First-principles data

Q: What does r2SCAN meta-GGA give for monoclinic Bi3AlMo2O12 (C2/c, No. 15)?
A: The elastic constant C46 is -1.4 GPa.